Simulation summary

1. SiGe (F-43m) with Pb on 1.56% of the Si sites (3.7×10²⁰ cm⁻³), ordered alloy, periodic array of neutral dopants, at the undoped r2SCAN lattice, no spin-orbit coupling: LAK on r2SCAN geometries (remark: the same calculation in HSE06 missed its lab check) calculated change in the band gap on doping (between the host-like band edges) -0.047 eV
2. F-43m BP with [Sn_B] = 1.3×10²¹ cm⁻³ (3.12% of B sites), periodic dopants in charge state q = 0, undoped lattice parameters from r2SCAN, w/o SOC: LAK on r2SCAN geometries (remark: the same calculation in HSE06 missed its lab check) calculated change in the band gap on doping (between the host-like band edges) -0.163 eV
3. Na-doped ZnSe (F-43m, 3.4×10²⁰ cm⁻³, 1.56% of Zn sites substituted), periodic dopants in charge state q = 0, undoped lattice parameters from r2SCAN, w/o SOC: LAK on r2SCAN geometries (remark: the same calculation in HSE06 missed its lab check) calculated change in the band gap on doping (between the host-like band edges) -0.006 eV
4. fluorine-doped c-SrTiO₃ (Pm-3m) (F on 4.17% of O sites, 2.1×10²¹ F atoms per cm³), periodic dopants in charge state q = 0, undoped lattice parameters from r2SCAN, w/o SOC: TASK on r2SCAN geometries (remark: the same calculation in HSE06 missed its lab check; forms that distort the whole host were lower) calculated change in the band gap on doping (between the host-like band edges) 0.257 eV
5. P-doped ZnSe (F-43m, 6.9×10²⁰ cm⁻³, 3.12% of Se sites substituted), periodic dopants in charge state q = 0, undoped lattice parameters from r2SCAN, w/o SOC: HSE06 on r2SCAN geometries (remark: this method missed its lab check) calculated change in the band gap on doping (between the host-like band edges) -0.076 eV
6. Cl_Se-doped wurtzite CdSe (P63mc, 2.78% of Se sites, 4.9×10²⁰ cm⁻³), non-SOC calculation, ordered array of charge-neutral dopants, undoped r2SCAN+rVV10 cell parameters: LAK on r2SCAN geometries (remark: the same calculation in HSE06 missed its lab check) calculated change in the band gap on doping (between the host-like band edges) -0.039 eV
7. crystalline InAlP₂ (P-4m2) with 3.4×10²⁰ cm⁻³ of Si impurities at 3.12% In-site occupancy, non-SOC calculation, ordered alloy host at its undoped r2SCAN lattice constants, periodic neutral impurity array: TASK on r2SCAN geometries (remark: the same calculation in HSE06 missed its lab check; the band edge that is followed isn't the host's outermost in this method) calculated change in the band gap on doping (between the host-like band edges) -0.090 eV
8. crystalline Si₃Ge (P-4m2) with 7.5×10²⁰ cm⁻³ of Zn impurities at 2.08% Si-site occupancy, ordered alloy, neutral dopants (periodic supercell), site neighbored by 2 Si and 2 Ge, pristine r2SCAN lattice, site symmetry mm2, spin-orbit coupling excluded: HSE06 on r2SCAN geometries (remark: this method missed its lab check; another form is close in energy, and other methods may prefer it) calculated change in the band gap on doping (between the host-like band edges) -0.234 eV
9. cubic SiC (3C, F-43m) with 6.25% of the silicon atoms replaced by vanadium (3.0×10²¹ cm⁻³), periodically repeated neutral impurity with -42m point symmetry, at the pure host's r2SCAN lattice constants, SOC not included: LAK on r2SCAN geometries (remark: not checked against measurements; another form is close in energy, and other methods may prefer it; other states lie between the host-like edges) calculated change in the band gap on doping (between the host-like band edges) 0.180 eV
10. Ga-doped AlN (P63mc, 2.78% of Al sites substituted, 1.3×10²¹ cm⁻³), periodic dopants in charge state q = 0, undoped lattice parameters from r2SCAN, w/o SOC: DFT-r2SCAN (remark: the same calculation in HSE06 missed its lab check) calculated change in the band gap on doping (between the host-like band edges) -0.079 eV
11. P-4m2 phase of GaAlAs₂ in which cadmium substitutes for 12.5% of the aluminum atoms (1.4×10²¹ dopants per cm³), non-SOC calculation, ordered alloy host at its undoped r2SCAN lattice constants, periodic neutral impurity array: TASK on r2SCAN geometries (remark: the same calculation in HSE06 missed its lab check) calculated change in the band gap on doping (between the host-like band edges) -0.134 eV
12. InAlP₂:Te (space group P-4m2) with Te substituting 3.12% of P, [Te_P] = 6.8×10²⁰ cm⁻³, non-SOC calculation, ordered alloy host at its undoped r2SCAN lattice constants, periodic neutral impurity array: TASK on r2SCAN geometries (remark: the same calculation in HSE06 missed its lab check; the band edge that is followed isn't the host's outermost in this method) calculated change in the band gap on doping (between the host-like band edges) -0.056 eV
13. crystalline InAlP₂ (P-4m2) with 6.8×10²⁰ cm⁻³ of C impurities at 6.25% Al-site occupancy, long-range-ordered alloy, q = 0 dopant with periodic images, r2SCAN lattice of the undoped host, site point group m, no SOC: DFT-r2SCAN (remark: not checked against measurements; another form is close in energy, and other methods may prefer it; other states lie between the host-like edges) calculated change in the band gap on doping (between the host-like band edges) 0.038 eV
14. SnO₂ (tetragonal, P42/mnm) with 1.04% Br occupancy of the O site (5.7×10²⁰ cm⁻³), periodic impurities in the neutral charge state, lattice vectors from r2SCAN before doping, defect point group C2v, SOC off: TASK on r2SCAN geometries (remark: the same calculation in HSE06 missed its lab check; another form is close in energy, and other methods may prefer it) calculated change in the band gap on doping (between the host-like band edges) -0.034 eV
15. carbon-doped c-BN (F-43m) (C on 3.12% of N sites, 2.7×10²¹ C atoms per cm³), periodically repeated neutral impurity with -43m point symmetry, at the pure host's r2SCAN lattice constants, SOC not included: LAK on r2SCAN geometries (remark: the same calculation in HSE06 missed its lab check; another form is close in energy, and other methods may prefer it) calculated change in the band gap on doping (between the host-like band edges) -0.255 eV
16. ZnO (P63mc) with V on 1.39% of the Zn sites (5.9×10²⁰ cm⁻³), periodic array of neutral dopants, at the undoped r2SCAN lattice, no spin-orbit coupling: DFT-r2SCAN (remark: the same calculation in HSE06 missed its lab check) calculated change in the band gap on doping (between the host-like band edges) 0.026 eV
17. P-4m2 phase of Si₃Ge in which thallium substitutes for 4.17% of the silicon atoms (1.5×10²¹ dopants per cm³), ordered alloy, neutral dopants (periodic supercell), site neighbored by 2 Si and 2 Ge, pristine r2SCAN lattice, site symmetry mm2, spin-orbit coupling excluded: TASK on r2SCAN geometries (remark: the same calculation in HSE06 missed its lab check; another form is close in energy, and other methods may prefer it) calculated change in the band gap on doping (between the host-like band edges) -0.253 eV
18. 2H-MoSe2 (P63/mmc) with S on 1% of the Se sites (3.2×10²⁰ cm⁻³), bulk layered crystal, periodic array of neutral dopants, at the undoped r2SCAN+rVV10 lattice, no spin-orbit coupling: TASK on r2SCAN+rVV10 geometries (remark: the same calculation in HSE06 missed its lab check) calculated change in the band gap on doping (between the host-like band edges) 0.001 eV
19. F-43m AlAs with [Si_Al] = 1.4×10²¹ cm⁻³ (6.25% of Al sites), periodic dopants in charge state q = 0, undoped lattice parameters from r2SCAN, w/o SOC: LAK on r2SCAN geometries (remark: the same calculation in HSE06 missed its lab check) calculated change in the band gap on doping (between the host-like band edges) -0.036 eV
20. InSb (F-43m) with Zn on 1.56% of the In sites (2.3×10²⁰ cm⁻³), periodic array of neutral dopants, at the undoped r2SCAN+rVV10 lattice, no spin-orbit coupling: DFT-r2SCAN (remark: the same calculation in HSE06 missed its lab check) calculated change in the band gap on doping (between the host-like band edges) -0.002 eV
21. Hf-doped GaN (P63mc, 2.78% of Ga sites substituted, 1.2×10²¹ cm⁻³), periodic dopants in charge state q = 0, undoped lattice parameters from r2SCAN, w/o SOC: HSE06 on r2SCAN geometries (remark: this method missed its lab check) calculated change in the band gap on doping (between the host-like band edges) -0.054 eV
22. Al-doped CdTe (F-43m, 2.3×10²⁰ cm⁻³, 1.56% of Cd sites substituted), non-SOC calculation, ordered array of charge-neutral dopants, undoped r2SCAN+rVV10 cell parameters: TASK on r2SCAN geometries (remark: the same calculation in HSE06 missed its lab check) calculated change in the band gap on doping (between the host-like band edges) -0.028 eV
23. Mn-doped ZnO (P63mc, 2.78% of Zn sites substituted, 1.2×10²¹ cm⁻³), periodic dopants in charge state q = 0, undoped lattice parameters from r2SCAN, w/o SOC: LAK on r2SCAN geometries (remark: not checked against measurements; other states lie between the host-like edges) calculated change in the band gap on doping (between the host-like band edges) 0.087 eV
24. titanium-doped α-Ga₂O₃ (R-3c), 6.25% Ga-site substitution, 2.6×10²¹ cm⁻³, neutral dopants repeated periodically, r2SCAN lattice constants of the undoped host, site symmetry 1, SOC neglected: DFT-r2SCAN (remark: not checked against measurements; another form is close in energy, and other methods may prefer it) calculated change in the band gap on doping (between the host-like band edges) 0.259 eV